Simulation summary

HSE run on one added water molecule, intact or split into two hydroxyls, in amorphous In-Zn oxide (In:Zn = 1:3) (remark: a learned potential made the glass; not checked against measurements, and a related check on crystals missed; the sites that gave a value needn't be typical) finished: standard deviation over sites neighboring voids of the energy change on splitting the molecule into two hydroxyls = 0.15 eV